Calculated properties

Within r²SCAN, the (100) surface plane of Ca<sub>4</sub>Ir<sub>6</sub>O<sub>19</sub> (No. 197) is found to have a work function of 5.28 eV.
Within r²SCAN, Th<sub>5</sub>AgIn<sub>2</sub> (No. 140) is found to have a formation energy of -0.16 eV/atom.
The (11-20) surface plane of La<sub>6</sub>Rh<sub>5</sub> (No. 162) was studied in r²SCAN, where its work function equals 2.20 eV.
Within HSE06, HfMo<sub>6</sub>S<sub>14</sub>I<sub>4</sub>Br<sub>2</sub>Cl<sub>6</sub> (No. 12) is found to have a calculated least direct gap of 2.34 eV.